Calculated properties

HSE06 predicts that a freestanding sheet of BiSb3Te6 (isotropic in-plane strain of +1%) has a computed band-gap energy of 1.03 eV.

SCAN predicts that cubic perovskite RbCdF3 has a computed band-gap energy of 3.77 eV.

As measured, WSnO4 (Pnna) has a band gap of 1.7 eV (α, approximate). HSE06@PBE gives orthorhombic WSnO4 [#52] a computed band-gap energy of 1.89 eV.

HSE06@PBE gives monoclinic SnGeSiN4 [#6] a computed band-gap energy of 2.83 eV.